First-principles data

tetragonal Tc₂LaNaO₈ (space group I-4, #82) by r²SCAN -> effective density of valence states at 300 K 1e+21 per cm³, distance to the next valence band of its spin 2.74 eV, distance to the valence top of the other spin 0.14 eV
Rb3SmY2S6 (space group C2/m) by HSE06 (remark: 4f levels left out) -> calculated band gap 3.2 eV
tetragonal SnPd₅Ti (space group P4/mmm, #123) by r²SCAN -> elastic constant (C11) 222 GPa, elastic constant (C12) 124 GPa, elastic constant (C13) 132 GPa, elastic constant (C33) 211 GPa, elastic constant (C44) 83.2 GPa, elastic constant (C66) 88.0 GPa
rhombohedral Bi₂GeSe₄ (space group R-3m, #166) by r2SCAN+rVV10 -> hole mass (in the ab plane) 0.26 m_e, hole mass (along c) 0.63 m_e
trigonal TiEuSbO₆ (space group P312, #149) by r²SCAN -> net magnetic moment 0.7 μB per atom
triclinic C₇H₁₂Cl₃CuNO (space group P-1, #2) by HSE06 -> calculated least direct gap 3.44 eV
monoclinic InSbS₄ (space group P2/m, #10) by r2SCAN+rVV10 -> mean electron effective mass 0.62 electron masses
monoclinic C₁₀H₁₆Cl₄Se (space group C2/c, #15) by r2SCAN+rVV10 -> shear modulus 7.3 GPa, Young's modulus 18.4 GPa, Poisson ratio 0.26, density 1.85 g/cm³, hydrostatic bulk modulus 12.7 GPa, universal anisotropy index 0.42